Computed values

According to HSE06, ZnMgAsO4F [C2/c] has a mean distance from the Zn site to its 7 nearest neighbours of 2.391 Å.